First-principles data

gaseous MoCl2(PMe3)2⁻, doublet, anion of: dichlorobis(trimethylphosphine)molybdenum; B2GP-PLYP-D3(BJ)//ωB97X-D3(BJ) (remark: a ground state's spin is unsure); electronic energy of the quartet relative to the doublet: 0.23 eV
freestanding Ga2O3 membrane with (-201) faces and 6 cation layers, taken from the β polymorph (C2/m), indices referred to a 12.2 × 3.0 × 5.8 Å cell, in-plane lattice parameters optimized, as-cut areas used, clean surfaces; r2SCAN on r2SCAN+rVV10 geometries (remark: not checked against measurements); surface formation energy (mean of both faces): 1.1 J/m^2; energy relative to the bulk β (C2/m) phase: 245.2 meV per cation; size of the vacuum-level shift from one face to the other: 0.00 eV
beta-silicon nitride, Al–C complex (AlSi–CSi), charge 0, spin 1/2, about C1 symmetry, nucleus: Al with 4 N at 1.81 to 1.93 Å, part of the defect, 3.33 Å from the atom with the most spin; r2SCAN on HSE06 geometries; ²⁷Al nuclear quadrupole coupling constant (NQCC): 5.40 MHz; atomic spin population (Voronoi partitioning): -0.001 electrons
bare Mo(110) surface, ordered monolayer of the amine C12H27N (R-NH2 → RNH2*, R = dodecyl), molecular coverage 3.58 nm⁻², 1 per periodic cell; BEEF-vdW on rev-vdW-DF2 geometries (remark: this kind of calculation missed its lab check; such changes were mostly too negative); work function difference (coated minus uncoated): -2.28 eV
single O atom inserted into amorphous Ta4N5, in one cell, at the highest saddle of the easiest endless path, with nearby atoms Ta 1.99, Ta 2.04, Ta 2.18, Ta 2.34 Å away, without zero-point energy; RPBE on rescaled r2SCAN geometries (remark: not checked against measurements; a lower path may have been missed; for H in metallic glasses such barriers are mostly above the measured ones; a learned potential made the glass); activation energy for permeation per atom relative to triplet O2 gas: -0.38 eV
4H-silicon carbide, substitutional Cu on the C site (CuC), 4H polytype, quasi-cubic C site, charge q = 0, spin moment 3 μB, defect density 1 × 10²⁰ cm⁻³, orientational average; HSE06 (partly with r2SCAN force constants) + T-matrix and Boltzmann transport (remark: the same calculation in r2SCAN missed its lab check; leaves out scattering by the defect's spin or reorientation; from a small supercell, whose images affect the defect strongly); kL (T = 200 K): 276 W/(m·K); kL (T = 400 K): 133 W/(m·K); kL (T = 600 K): 93.4 W/(m·K)
WS2/CuInP2Se6 heterostructure (monolayer on polar monolayer), 2×2 WS2 overlayer on the face opposite Cu of a 1×1 polar layer strained to match it, polarization directed away from the overlayer; rev-vdW-DF2 (remark: not checked against measurements); calculated band-gap energy: 1.0 eV
amorphous Y2Si2O7 with one added Ru atom, defect charge 0, energetically preferred site of each cell, arithmetic mean over cells; DFT (r2SCAN) (remark: a learned potential made the glass); QB(Ru): 0.00 e; net magnetic moment (spin): 0 Bohr magnetons
RhAl (rhodium aluminide) (Pm-3m), free-standing 3.01 nm thick (111) film, 35 atomic layers, Al-terminated on both sides, T = 300 K, transport along [1-21]; RPBE on rescaled r2SCAN geometries (remark: not checked against measurements); Sharvin conductance per unit width: 14.7 G₀/nm; ballistic conductance normalised to cross-sectional area: 0.374 ×10¹⁵ S/m²; ratio of ballistic conductance per cross-sectional area to that of the bulk: 0.861; bulk-normalized conductivity (CRTA, same τ as bulk): 0.675
HCHO adsorbate on the Si termination of hexagonal MoSi2(10-11); detailed balance with unit sticking on rev-vdW-DF2 (remark: this method missed its lab check on binding energies); desorption rate constant at 200 °C, log10(k/s⁻¹): -2.1; desorption rate constant at 300 °C, log10(k/s⁻¹): 1.2; desorption rate constant at 400 °C, log10(k/s⁻¹): 3.6
gaseous CF2=CFCH=CH2, name: 1,1,2-trifluoro-1,3-butadiene; ωB97M-V//ωB97X-D3(BJ); E(cation//cation) − E(cation//neutral): -0.38 eV
gaseous NBr2⁻, triplet, in loosely held pieces, anion of: nitrogen dibromide; B2GP-PLYP-D3(BJ)//ωB97X-D3(BJ); singlet energy relative to the triplet (without ZPE): 0.29 eV